DFT results

compound & space group & theory & calculated band gap [eV] \\
\hline
Sc$_3$As$_2$Bi & P$\bar{3}$m1, no. 164 & HSE06 & 0.0 \\
B$_2$PAs & P$\bar{4}$m2, no. 115 & HSE06 & 1.8 \\